Computed values

LDA gives substitutional Pt on the Pd site in Nb<sub>2</sub>Mn<sub>3</sub>Pd in #194 (substituted fraction x = 1/6) a mean density of states in a window of roughly ±0.4 eV centred on E<sub>F</sub> of 1.017 states/eV per atom.